Computed values

4H-silicon carbide, complex formed by the C vacancy and H at an interstitial site (V(C)–Hᵢ), in its lowest form at each charge | HSE06 (remark: not checked against measurements) | transition level above the valence band top at a hydrostatic volume change of -1.5% (+3/+1) 0.800 eV | transition level above the valence band top at a hydrostatic volume change of +1.5% (+3/+1) 0.848 eV | transition level above the valence band top at -1% strain under uniaxial stress along [100] in the most favourable orientation (+3/+1) 0.696 eV | transition level above the valence band top at +1% strain under uniaxial stress along [100] in the most favourable orientation (+3/+1) 0.793 eV